Computed values

formula; symmetry; system; theory; remark; electron effective mass [electron masses]; measured
MgSe4Zn3; P-43m, cubic; -; r²SCAN; -; 0.15; -
P3Tc; Pnma, orthorhombic; -; r2SCAN, without spin-orbit coupling, over all directions; -; 1.05; -
NbNi2ScSn2; R3m, rhombohedral; -; HSE06 with spin-orbit coupling where it matters, over all directions; -; 0.59; -
Nb2O9Sb2Sr; I4/mmm, tetragonal; -; r2SCAN, without spin-orbit coupling, over all directions; -; 0.55; -
Bi2Ge2S5; Pnma, orthorhombic; -; r2SCAN+rVV10, without spin-orbit coupling, over all directions; -; 0.46; -
In2SeTe2; Cc, monoclinic; -; r²SCAN; -; 0.19; -
AlCl4Ga; P2_1/c, monoclinic; -; r²SCAN; -; 1.66; -
SrSc2Se4; Fd-3m; -; r2SCAN, without spin-orbit coupling, over all directions; -; 0.77; -
ZnMoO2; C2/m; carriers: both; HSE06 with spin-orbit coupling where it matters, over all directions; without spin-orbit coupling; 0.43; -
gamma-In2Se3; -; -; r2SCAN+rVV10, without spin-orbit coupling, over all directions; -; 0.16; In2Se3 (phase not stated): electron mass = 0.24 m_e
Al3InP4; P-43m, cubic; -; r²SCAN; -; 0.46; -
Ba7Mo4O19; C2/m; -; r²SCAN; -; 1.99; -
O7Pr2Sn2 pyrochlore; -; -; r2SCAN, without spin-orbit coupling, over all directions; -; 0.35; -
CuIn3Se5; P1, triclinic; -; HSE06 with spin-orbit coupling where it matters, over all directions; -; 0.13; -
zinc-blende MgSe; F-43m; -; r²SCAN; -; 0.22; -
tetragonal GeO2; -; -; r2SCAN, without spin-orbit coupling, over all directions; -; 0.27; -
Al2MgS2Se2; R-3m, rhombohedral; -; r2SCAN+rVV10, without spin-orbit coupling, over all directions; -; 0.43; -
Bi2O6Sr; P-31m, trigonal; -; HSE06 with spin-orbit coupling where it matters, over all directions; -; 0.43; -
AgGaS3Zn; Cm, monoclinic; -; HSE06 with spin-orbit coupling where it matters, over all directions; -; 0.21; -
I2Lu2Si; R-3m, rhombohedral; -; r2SCAN, without spin-orbit coupling, over all directions; -; 0.33; -
KSnO2; P-1; -; r2SCAN+rVV10, without spin-orbit coupling, over all directions; -; 0.81; -
SeSi2; Ama2, orthorhombic; -; HSE06 with spin-orbit coupling where it matters, over all directions; -; 0.26; -
BaMgO5Y2; Immm, orthorhombic; -; HSE06 with spin-orbit coupling where it matters, over all directions; -; 0.74; -
tetragonal double perovskite CdO6Sr2W; I4/m, tetragonal; -; HSE06 with spin-orbit coupling where it matters, over all directions; -; 3.28; -